First-principles data

When B diffusion along the (21-31) twin boundary in hcp Ru is calculated with DFT-PBEsol (remark: the same calculation in r2SCAN missed its lab check), the [-12-1-3] diffusion activation energy, migration plus any defect formation is 1.13 eV, the activation energy including any defect formation (in the plane, perpendicular to [-12-1-3]) is 2.50 eV, the activation energy in the easiest direction minus the bulk value is -0.68 eV and the activation energy of the triple product sδD_gb minus that of bulk diffusion (easiest direction) is -3.14 eV.
We ran r²SCAN with HSE06 band edges on Si(F) in rhombohedral YOF (No. 166) (remark: a charge may not be stable; an unsure finite-size correction; the carriers may be the host's own; the host's gap may be too narrow; the carriers probably lie mostly on the host's atoms) and found that its E_CBM - E(3-/4-) is 0.06 eV.
We ran hybrid DFT (HSE06) on S on N's site next to a vacancy of B in BN (F-43m) (charge -1, spin 1/2, about C3v symmetry, nucleus: B with 4 N at 1.49 to 1.58 Å, 2.83 Å from the atom with the most spin, mean of 6 alike) and found that its ¹¹B quadrupolar coupling constant CQ is -0.93 MHz, its nuclear quadrupole coupling asymmetry η is 0.27, its Voronoi spin population of the atom is -0.002 electrons, its PAW-sphere s spin population of the atom is -0.001 electrons and its net p-electron spin within the atom's projector augmented-wave sphere is -0.003 electrons.
When Ga(Ge) in rutile GeO2 (total magnetic moment 1 μB for q = 0 and 0 μB for q = -1) is calculated with DD-r²SCAN (remark: from an extrapolated curve; such values missed their lab check), the reorganization energy in charge state 0, from the optimized geometry of charge state -1 is 1.34 eV and the HR factor, q = 0, starting at the q = -1 geometry is 30.
We ran r²SCAN+rVV10//rev-vdW-DF2 on solid Os(C10H16)(cod) (C10H16 has SMILES C=C[CH-]CCC(C)=C([CH2-])C) (molecular crystal, space group Pbca, 8 formula units per primitive cell, hypothetical packing copied from the Ru analogue) (remark: the same calculation in rev-vdW-DF2 missed its lab check on differences between like compounds) and found that its sublimation energy at 0 K without ZPE is 123.2 kJ/mol and its enthalpy of sublimation at 298 K, estimated as the static sublimation energy minus 2RT is 118.3 kJ/mol.
We ran LAK on r²SCAN geometries on an O atom (bonded to 1 In and 2 Ga; 2.62 Å from the defect) at an O vacancy (charge +2; the missing O was bonded to 1 In and 3 Ga; nearest metals Ga at 2.2 Å, Ga at 2.3 Å, Ga at 2.3 Å, In at 2.7 Å and Ga at 3.0 Å) in non-crystalline In-Ga oxide of metal composition In:Ga = 1:1 (remark: such values missed their lab check; a learned potential made the glass) and found that its ¹⁷O QCC (C_Q) is 3.71 MHz.
When Rh(Si) in β-Si3N4 (charge -2, spin 3/2, about Cs symmetry, nucleus: N with 2 Si at 1.64 to 1.65 Å and 1 Rh at 2.00 Å, 2.0 Å from the atom with the most spin) is calculated with hybrid DFT (HSE06), the ¹⁴N Fermi contact hyperfine constant is 7.33 MHz, the axial part b of the ¹⁴N hyperfine interaction (A∥ = a_iso + 2b) is -1.34 MHz, the e²Qq/h (¹⁴N) is -1.25 MHz, the nuclear quadrupole coupling asymmetry η is 0.59, the Voronoi spin population of the atom is 0.182 electrons and the PAW-sphere s spin population of the atom is 0.008 electrons.
We ran r²SCAN ΔSCF on r²SCAN+rVV10 geometries on a Cl atom (bonded to Ti of the surface; one of 2 alike) of reacted SOCl2 (split into S (on Si and Ti), O (on Si and Ti) and 2 × Cl (on Ti)) on bare C54-TiSi2(001) (coverage 0.64 per nm²) (remark: not checked against measurements; the thin slab distorts; the surface is metastable, as it has a lower form; other products may be lower) and found that its BE(Cl 2p3/2) + Φ(adsorbate-free surface) − BE(Cl 2p3/2, Cl bonded to S in SOCl2 gas) is -4.72 eV, its Cl 2p3/2 BE shift, initial-state part (adsorbate-free surface WF added, reference: Cl bonded to S in gas-phase SOCl2) is -2.26 eV and its Cl 2p3/2 BE shift due to final-state effects, referenced to Cl bound to S in SOCl2 vapor (WF of the adsorbate-free surface added to the BE) is -2.46 eV.
When an O atom (bonded to 1 Ga and 3 Zn at 1.91 to 2.10 Å) in amorphous 1:3:6 indium-gallium-zinc oxide (defect-free, melt-quenched sample 6) is calculated with DFT (r2SCAN) (remark: such values missed their lab check; a learned potential made the glass; the sign means little, as η is near 1), the ¹⁷O QCC (C_Q) is -2.42 MHz and the asymmetry parameter of the nuclear quadrupole interaction is 0.93.
When a surface Rh atom (bonded to 9 Rh, and to O of the adsorbate; 0.1 Å above the adsorbate-free surface's top heavy atom; one of 2 alike) beside the adsorbed product of the step OMe* → H2C=O* + H* (earlier: OMe is adsorbed alone) on clean Rh(111) (coverage 1.01 × 10¹⁴ cm⁻²) is calculated with RPBE ΔSCF on r²SCAN+rVV10 geometries (remark: the product may have lower forms), the Rh 3d5/2 BE (vs. EF, one-point calibration to experiment) is 307.01 eV and the EB(Rh 3d5/2) − EB(substrate Rh 3d5/2) is -0.21 eV.
We ran LAK on r²SCAN geometries on an O atom (bonded to 3 Ga; 3.58 Å from the defect) at interstitial H (charge -1; as a hydroxyl; nearest metals Ga at 2.5 Å, Ga at 2.6 Å, Ga at 2.9 Å, Ga at 3.2 Å and Ga at 3.2 Å) in Ga2O3 (amorphous) (remark: such values missed their lab check; a learned potential made the glass; it may ionize in a larger cell; metals trap two of the electrons) and found that its ¹⁷O QCC (C_Q) is 3.72 MHz.
We ran DFT (r2SCAN) on a Zn atom (bonded to 4 O; 1.64 Å from the defect) at an O vacancy (charge +2; the missing O was bonded to 1 In and 3 Zn; nearest metals Zn at 1.6 Å, Zn at 2.2 Å, Zn at 2.2 Å, In at 3.2 Å and In at 3.3 Å) in non-crystalline In-Zn oxide of metal composition In:Zn = 1:2 (remark: not checked against measurements; a learned potential made the glass; includes a lasting rearrangement of the glass; without the cell's charged background, about 0.2 eV higher per unit of positive charge; with the core hole its sign may differ) and found that its Zn 1s BE shift (initial state only) vs. mean Zn BE of the defect-free film is 0.28 eV and its initial-state contribution to the Zn 1s binding energy shift, referenced to the same atom with no defect present is 0.14 eV.